With DFT-PBEsol, we obtain for the neutral Bi$_{Ag}$ defect (site 2 of 3) in Ca$_{4}$Ag$_{3}$Bi$_{8}$ (P$\bar{4}$m2, No. 115) (30-atom cell) a density of states within about 0.4 eV of the Fermi energy of 0.537 states/eV per atom.
Calculations on CeCr2CSi2 (P4/mmm) with AM05 (remark: doubtful: the result may have an error that comes from the set-up or the analysis) yield a density of states within about 0.4 eV of the Fermi energy of 1.239 states/eV per atom.
Calculations on YPd$_{8}$Ga$_{4}$ (C2/m, No. 12) with TASK yield a density of states within about 0.4 eV of the Fermi energy of 0.359 states/eV per atom.
With DFT-PBEsol, we obtain for the Si$_{Ge}$ defect (site 1 of 2) in Y$_{8}$Ge$_{5}$Te (I$\bar{4}$, No. 82) (1 in 10) a density of states within about 0.4 eV of the Fermi energy of 0.660 states/eV per atom.
Calculations on the neutral N$_{i}$ defect in MgZr$_{9}$In$_{2}$ (P4/mmm, No. 123) (24-atom cell) with DFT-HSE06 yield a density of states within about 0.4 eV of the Fermi energy of 0.688 states/eV per atom.
With DFT-HSE06, we obtain for MgAu$_{3}$Cu (C2/c, No. 15) a density of states within about 0.4 eV of the Fermi energy of 0.250 states/eV per atom.
Calculations on a neutral Si vacancy in SrRh2SiAs (I4mm) (25-atom cell) with DFT-HSE06 yield a density of states within about 0.4 eV of the Fermi energy of 0.312 states/eV per atom.
Calculations on V2Rh9Al (P4/mmm) with DFT-r2SCAN yield a density of states within about 0.4 eV of the Fermi energy of 0.756 states/eV per atom.
With DFT (LDA), we obtain for ScCu$_{6}$O$_{8}$ (Fm$\bar{3}$m, No. 225) a density of states within about 0.4 eV of the Fermi energy of 0.421 states/eV per atom.
With MS-B86bl, we obtain for CaLaRh$_{4}$In$_{2}$ (P$\bar{6}$m2, No. 187) a density of states within about 0.4 eV of the Fermi energy of 0.716 states/eV per atom.
With vdW-DF2, we obtain for Ca$_{9}$In$_{3}$O$_{2}$ (P$\bar{3}$m1, No. 164) a density of states within about 0.4 eV of the Fermi energy of 0.726 states/eV per atom.
Calculations on Zr$_{3}$Ti$_{4}$NiSi$_{8}$ (Pm, No. 6) with DFT (LDA) (remark: doubtful: the average over energy may be far from the value at the Fermi level itself, and can even change the other way) yield a density of states within about 0.4 eV of the Fermi energy of 0.496 states/eV per atom.
Calculations on the neutral V$_{Ag}$ defect (site 2 of 3) in Ba$_{2}$Ag$_{4}$Zn$_{3}$Ga (P$\bar{4}$m2, No. 115) (30-atom cell) with DFT-HSE06 yield a density of states within about 0.4 eV of the Fermi energy of 0.457 states/eV per atom.
With vdW-DF3-opt1, we obtain for the Cd$_{Ga}$ defect in Y$_{3}$NiIn$_{2}$Ga$_{3}$ (P31m, No. 157) (1 in 9) a density of states within about 0.4 eV of the Fermi energy of 0.425 states/eV per atom.
With r2SCAN+SOC, we obtain for the neutral Nb$_{i}$ defect in Nb$_{5}$Ga$_{2}$Sb (I4/mcm, No. 140) (32-atom cell) a density of states within about 0.4 eV of the Fermi energy of 0.440 states/eV per atom.
Calculations on Rh$_{16}$PbGe$_{11}$Si$_{4}$ (Cm, No. 8) with DFT-r2SCAN yield a density of states within about 0.4 eV of the Fermi energy of 0.415 states/eV per atom.
With DFT-HSE06, we obtain for the Ta$_{Sc}$ defect (3-fold site) in Sc$_{4}$InN$_{3}$ (P6$_{3}$/mmc, No. 194) (1 in 24) a density of states within about 0.4 eV of the Fermi energy of 0.204 states/eV per atom.
Calculations on Cd substituting for Ag in AgCuAu2Sn2 (C2/m) (1 in 6) with DFT-PBEsol yield a density of states within about 0.4 eV of the Fermi energy of 0.318 states/eV per atom.
With SOGGA, we obtain for PtIrGeSi$_{3}$ (Cm, No. 8) a density of states within about 0.4 eV of the Fermi energy of 0.224 states/eV per atom.
With r2SCAN+SOC, we obtain for the Nb$_{Ti}$ defect (next to 8 Ti and 4 Zn) in Ti$_{4}$AuZn (P4/mmm, No. 123) (1 in 16) a density of states within about 0.4 eV of the Fermi energy of 0.717 states/eV per atom.
Calculations on the W$_{Nb}$ defect in SrNbIr$_{2}$Al (I$\bar{4}$m2, No. 119) (1 in 5) with DFT-HSE06 yield a density of states within about 0.4 eV of the Fermi energy of 0.635 states/eV per atom.
Calculations on the neutral Sb$_{i}$ defect in La$_{2}$Pd$_{4}$BiSb$_{3}$ (P$\bar{4}$m2, No. 115) (30-atom cell) with DFT-HSE06 yield a density of states within about 0.4 eV of the Fermi energy of 0.342 states/eV per atom.
Calculations on ScCo$_{2}$ZnGe$_{2}$ (P$\bar{3}$m1, No. 164) with DFT-PBEsol yield a density of states within about 0.4 eV of the Fermi energy of 0.654 states/eV per atom.
Calculations on neutral vanadium on the Ta site (site 1 of 2) in Ta$_{2}$NbV$_{2}$N$_{5}$ (P3m1, No. 156) (40-atom cell) with BEEF-vdW yield a density of states within about 0.4 eV of the Fermi energy of 0.173 states/eV per atom.
With DFT-HSE06, we obtain for Zr$_{2}$CoNiSb$_{2}$ (I$\bar{4}$2d, No. 122) a density of states within about 0.4 eV of the Fermi energy of 0.347 states/eV per atom.
Calculations on Pt4LiCu11 (Amm2) (close pair) with DFT-r2SCAN yield a density of states within about 0.4 eV of the Fermi energy of 0.418 states/eV per atom and a pair binding energy (negative = bound) of 0.054 eV.
With MS2, we obtain for the P$_{V}$ defect (site 1 of 3) in V$_{5}$S$_{8}$ (C2/m, No. 12) (20% P) a density of states within about 0.4 eV of the Fermi energy of 0.257 states/eV per atom, a spin polarization P close to the Fermi level of 64.93 %, a total spin moment per cell of 7.008 Bohr magnetons and a maximum local spin moment of 1.641 Bohr magnetons.
With BEEF-vdW, we obtain for the Zn$_{Mn}$ defect in Ti$_{2}$MnIr$_{2}$CoAl$_{2}$ (P$\bar{4}$m2, No. 115) (1 in 4) (remark: doubtful) a density of states within about 0.4 eV of the Fermi energy of 0.429 states/eV per atom, a spin polarization P close to the Fermi level of 58.94 %, a total spin moment per cell of 1.102 Bohr magnetons and a maximum local spin moment of 1.814 Bohr magnetons.
With DFT-HSE06, we obtain for a neutral Bi-on-Cu antisite in Pd9Cu2Bi (P4/mmm) (24-atom cell) a density of states within about 0.4 eV of the Fermi energy of 0.515 states/eV per atom.
With HSE12, we obtain for the Sb$_{Sn}$ defect (site 2 of 2) in CaPd$_{12}$Sn$_{3}$ (P4/mmm, No. 123) (1 in 6) a density of states within about 0.4 eV of the Fermi energy of 0.189 states/eV per atom.
Calculations on the neutral V$_{Co}$ defect in MnCoAl$_{2}$ (Fm$\bar{3}$m, No. 225) (32-atom cell) with DFT-PBEsol yield a density of states within about 0.4 eV of the Fermi energy of 1.063 states/eV per atom, a spin polarization P close to the Fermi level of -66.41 %, a total spin moment per cell of 13.26 Bohr magnetons and a maximum local spin moment of 1.615 Bohr magnetons.
Calculations on CaAg$_{2}$Ga (Pnma, No. 62) with DFT-r2SCAN yield a density of states within about 0.4 eV of the Fermi energy of 0.333 states/eV per atom.